Simulation summary

BaSrFe2O6 [#123], parallel (FM) spin order / hybrid DFT (HSE06) / total magnetic moment per atom 0.80 Bohr magnetons per atom